BaSrAu2Si2 (P-6m2)
functional: r²SCAN
net magnetic moment: 0.00 μB/atom

Ba2Zn2Sb3 (I4/mmm)
functional: r²SCAN+rVV10
net magnetic moment: 0.00 μB/atom

BaPdBi (Pnma)
functional: r²SCAN+rVV10
net magnetic moment: 0.00 μB/atom

LuTiO3 perovskite
functional: r²SCAN+U
net magnetic moment: 0.20 μB/atom

Li2SiN2 (P4_2/nmc)
functional: r²SCAN+rVV10
net magnetic moment: 0.00 μB/atom

CaAgCd (Pnma)
functional: r²SCAN
net magnetic moment: 0.00 μB/atom

LaAlMoO6 (P312)
functional: r²SCAN
net magnetic moment: 0.00 μB/atom

CaPb2TeO6 (R-3)
functional: r²SCAN
net magnetic moment: 0.00 μB/atom